Bi3BO6 (space group Pnma); DFT (r2SCAN); average volume of bismuth atoms by Bader partitioning 19.7 Å^3; average volume of boron atoms by Bader partitioning 1.3 Å^3; average volume of oxygen atoms by Bader partitioning 14.6 Å^3
orthorhombic EuMgPb intermetallic (space group Pnma, #62); DFT (r2SCAN); average volume of europium atoms by Bader partitioning 24.1 Å^3; average volume of magnesium atoms by Bader partitioning 9.7 Å^3; average volume of lead atoms by Bader partitioning 53.6 Å^3
Y5Sn4 (space group Pnma); DFT (r2SCAN); average volume of yttrium atoms by Bader partitioning 18.1 Å^3; average volume of tin atoms by Bader partitioning 41.3 Å^3
rhombohedral BaCaMg₂Au₄ intermetallic (space group R-3m, #166); DFT (r2SCAN); average volume of barium atoms by Bader partitioning 28.9 Å^3; average volume of calcium atoms by Bader partitioning 14.3 Å^3; average volume of magnesium atoms by Bader partitioning 7.6 Å^3; average volume of gold atoms by Bader partitioning 34.6 Å^3
CuAlW2O8 (space group P2/c); DFT (r2SCAN); average volume of copper atoms by Bader partitioning 9.5 Å^3; average volume of aluminum atoms by Bader partitioning 3.3 Å^3; average volume of tungsten atoms by Bader partitioning 9.0 Å^3; average volume of oxygen atoms by Bader partitioning 11.7 Å^3
orthorhombic Ca₆Au₅Ga intermetallic (space group Immm, #71); DFT (r2SCAN); average volume of calcium atoms by Bader partitioning 13.9 Å^3; average volume of gold atoms by Bader partitioning 33.7 Å^3; average volume of gallium atoms by Bader partitioning 31.1 Å^3
CaLa2Se4 (space group Fd-3m); r²SCAN+rVV10; average volume of lanthanum atoms by Bader partitioning 22.2 Å^3; average volume of calcium atoms by Bader partitioning 16.9 Å^3; average volume of selenium atoms by Bader partitioning 43.9 Å^3
monoclinic Ca₂LaPd₂ intermetallic (space group P2₁/m, #11); DFT (r2SCAN); average volume of calcium atoms by Bader partitioning 17.2 Å^3; average volume of lanthanum atoms by Bader partitioning 29.0 Å^3; average volume of palladium atoms by Bader partitioning 39.3 Å^3
hexagonal strontium platinum germanide (SrPt₃Ge₂) (space group P6₃/mmc, #194); DFT (r2SCAN); average volume of strontium atoms by Bader partitioning 18.8 Å^3; average volume of platinum atoms by Bader partitioning 21.3 Å^3; average volume of germanium atoms by Bader partitioning 16.7 Å^3
cubic mercury cadmium telluride (Hg₃CdTe₄) (space group P-43m, #215); r²SCAN+rVV10; average volume of mercury atoms by Bader partitioning 29.9 Å^3; average volume of cadmium atoms by Bader partitioning 24.9 Å^3; average volume of tellurium atoms by Bader partitioning 40.8 Å^3
triclinic cesium mercury gold chloride (CsHg₂AuCl₈) (space group P-1, #2); r²SCAN+rVV10; average volume of cesium atoms by Bader partitioning 39.5 Å^3; average volume of mercury atoms by Bader partitioning 24.9 Å^3; average volume of gold atoms by Bader partitioning 18.7 Å^3; average volume of chlorine atoms by Bader partitioning 30.9 Å^3
MoZn7 (space group Fm-3m); DFT (r2SCAN); average volume of molybdenum atoms by Bader partitioning 17.0 Å^3; average volume of zinc atoms by Bader partitioning 13.9 Å^3